DFT results

Calculations on Sn2UPbS6 in R3 with r2SCAN+rVV10 yield a hole mass (in the ab plane) of 1.5 m_e and a hole mass (along c) of 4.9 m_e.
Calculations on Na2Ca2C3O9 in Amm2 with r2SCAN yield a hole mass (along a) of 1.5 m_e, a hole mass (along c) of 5.0 m_e and a hole mass (along b) of 7.0 m_e.
Calculations on MnCsF4 in P4/n with r2SCAN+U yield a hole mass (in the ab plane) of 3.4 m_e and a hole mass (along c) of 6.8 m_e.
With r2SCAN, we obtain for Mg2TlCs2F7 in I4/mmm a hole mass (in the ab plane) of 1.3 m_e.
Calculations on K2Na2SeS in P4mm with r2SCAN+rVV10 yield a hole mass (in the ab plane) of 1.4 m_e.
Calculations on C28H14Cl2N4 in P-1 with r2SCAN+rVV10 yield a hole mass (at 7° from a) of 0.30 m_e and a hole mass (at 19° from c) of 1.2 m_e.
Calculations on Li5PaO5 in C2/m with r2SCAN yield a hole mass (at 3° from c) of 1.2 m_e, a hole mass (at 3° from the normal to the bc plane) of 2.5 m_e and a hole mass (along b) of 5.7 m_e.
With r2SCAN, we obtain for Os3Sn15O14 in Cm a hole mass (at 5° from the normal to the ab plane) of 1.8 m_e, a hole mass (along b) of 2.3 m_e and a hole mass (at 5° from a) of 19 m_e.